* La3RhPt2In3 (No. 189): DFT-r2SCAN elastic modulus c11 122 GPa, elastic modulus c12 65.7 GPa, elastic modulus c13 82.6 GPa, elastic modulus c33 119 GPa, elastic modulus c44 42.8 GPa
* ScTiCo2Sb2 (Pmn21): DFT-r2SCAN elastic modulus c11 208 GPa, elastic modulus c12 104 GPa, elastic modulus c13 75.0 GPa, elastic modulus c22 209 GPa, elastic modulus c23 75.9 GPa, elastic modulus c33 237 GPa
* Ba2Ag2Zn (No. 12): DFT-r2SCAN elastic modulus c44 11.5 GPa, elastic modulus c55 10.2 GPa, elastic modulus c66 11.4 GPa, elastic modulus c15 -1.9 GPa, elastic modulus c25 -3.4 GPa, elastic modulus c35 -4.5 GPa
* ScHf2Ni4Si4 (No. 71): DFT-r2SCAN elastic modulus c11 321 GPa, elastic modulus c12 112 GPa, elastic modulus c13 101 GPa, elastic modulus c22 296 GPa, elastic modulus c23 86.8 GPa, elastic modulus c33 351 GPa
* Ba(NH2)2 (No. 141): DFT-r2SCAN elastic modulus c11 59.8 GPa, elastic modulus c12 6.1 GPa, elastic modulus c13 7.6 GPa, elastic modulus c33 25.5 GPa, elastic modulus c44 0.5 GPa, elastic modulus c66 0.4 GPa
* La5YTe6 (No. 12): r²SCAN+rVV10 elastic modulus c44 50.6 GPa, elastic modulus c55 50.5 GPa, elastic modulus c66 30.0 GPa, elastic modulus c15 -29.3 GPa, elastic modulus c25 29.5 GPa, elastic modulus c35 0.2 GPa
* Mg2MnNbN4 (No. 10): DFT-r2SCAN elastic modulus c44 80.8 GPa, elastic modulus c55 124 GPa, elastic modulus c66 76.8 GPa, elastic modulus c15 -4.9 GPa, elastic modulus c25 -33.2 GPa, elastic modulus c35 -18.3 GPa
* SrSnS3 (R-3): r²SCAN+rVV10 elastic modulus c11 98.6 GPa, elastic modulus c12 59.4 GPa, elastic modulus c13 37.7 GPa, elastic modulus c33 76.2 GPa, elastic modulus c44 21.9 GPa, elastic modulus c14 -0.6 GPa
* HfZrZn2In (Amm2): DFT-r2SCAN elastic modulus c11 166 GPa, elastic modulus c12 90.0 GPa, elastic modulus c13 74.2 GPa, elastic modulus c22 189 GPa, elastic modulus c23 69.1 GPa, elastic modulus c33 201 GPa
* spinel MnIn2O4: r²SCAN+U elastic modulus c11 205 GPa, elastic modulus c12 122 GPa, elastic modulus c44 66.8 GPa
* C18H32Cl2CoN12O4 (No. 2): r²SCAN+rVV10 elastic modulus c11 21.3 GPa, elastic modulus c12 9.9 GPa, elastic modulus c13 14.0 GPa, elastic modulus c22 15.6 GPa, elastic modulus c23 13.5 GPa, elastic modulus c33 27.4 GPa
* Co2TeO3 (No. 15): r²SCAN+U elastic modulus c11 232 GPa, elastic modulus c12 70.7 GPa, elastic modulus c13 66.5 GPa, elastic modulus c22 76.5 GPa, elastic modulus c23 23.2 GPa, elastic modulus c33 53.2 GPa
* CuScSeS (No. 12): DFT-r2SCAN elastic modulus c11 130 GPa, elastic modulus c12 49.7 GPa, elastic modulus c13 47.2 GPa, elastic modulus c22 149 GPa, elastic modulus c23 30.3 GPa, elastic modulus c33 96.3 GPa
* monoclinic Gd2O3 (C2/m): DFT-r2SCAN elastic modulus c44 35.7 GPa, elastic modulus c55 68.7 GPa, elastic modulus c66 89.4 GPa, elastic modulus c15 17.4 GPa, elastic modulus c25 17.6 GPa, elastic modulus c35 -4.1 GPa
* Ag5F2 (No. 12): DFT-r2SCAN (remark: elastically unstable) elastic modulus c44 3.9 GPa, elastic modulus c55 24.7 GPa, elastic modulus c66 11.6 GPa, elastic modulus c15 15.7 GPa, elastic modulus c25 6.3 GPa, elastic modulus c35 -18.8 GPa
* CsP7 (No. 57): r²SCAN+rVV10 elastic modulus c11 31.7 GPa, elastic modulus c12 5.9 GPa, elastic modulus c13 6.2 GPa, elastic modulus c22 31.3 GPa, elastic modulus c23 6.8 GPa, elastic modulus c33 81.1 GPa